DFT results

PrSbO4 in P21/c by r2SCAN => 2p orbital population per O atom (occupied states) 5.0, occupied O 2p band center relative to the valence band maximum -1.82 eV
C12H18N2O4 in P-1 by r2SCAN+rVV10 => 2p orbital population per N atom (occupied states) 3.5, occupied N 2p band center relative to the valence band maximum -5.83 eV